{"formula": "CuAlSe2(101) deposited on Cu3TaTe4(110)", "xc": "r2SCAN+rVV10 with HSE06 band edges", "hole barrier from CuAlSe2 into Cu3TaTe4 [eV]": -0.24, "electron barrier from Cu3TaTe4 into CuAlSe2 [eV]": 0.43}
{"formula": "GdNbO4(110) deposited on SrTe(100)", "xc": "r2SCAN+rVV10 with HSE06 band edges", "remark": "4f levels left out", "hole barrier from GdNbO4 into SrTe [eV]": -2.68, "electron barrier from SrTe into GdNbO4 [eV]": 0.31}
{"formula": "BeTe(110) deposited on CsICl2(11-20)", "xc": "r2SCAN+rVV10 with HSE06 band edges", "hole barrier from BeTe into CsICl2 [eV]": 1.99, "electron barrier from CsICl2 into BeTe [eV]": 1.17}
{"formula": "SiO2(110) (I-42d) deposited on Sr2ZnN2(110)", "xc": "r2SCAN+rVV10 with HSE06 band edges", "hole barrier from SiO2 into Sr2ZnN2 [eV]": -3.71, "electron barrier from Sr2ZnN2 into SiO2 [eV]": 2.50}
{"formula": "TcP3(100) deposited on SrCaSi(100)", "xc": "r2SCAN+rVV10 with HSE06 band edges", "hole barrier from TcP3 into SrCaSi [eV]": -0.21, "electron barrier from SrCaSi into TcP3 [eV]": -0.10}
{"formula": "SrO(100) deposited on Bi2O2Te(112)", "xc": "r2SCAN+rVV10 with HSE06 band edges", "hole barrier from SrO into Bi2O2Te [eV]": -1.84}
{"formula": "TiNiSn(100) deposited on monoclinic Ga2O3(100)", "xc": "r2SCAN+rVV10 with HSE06 band edges", "hole barrier from TiNiSn into Ga2O3 [eV]": 3.54, "electron barrier from Ga2O3 into TiNiSn [eV]": -0.03}
{"formula": "F-43m CdTe(110) on I4mm BaSrTi2O6(100) [perovskite (110)]", "xc": "r2SCAN+rVV10 with HSE06 band edges", "hole barrier from CdTe into BaSrTi2O6 [eV]": 2.32, "electron barrier from BaSrTi2O6 into CdTe [eV]": 0.30}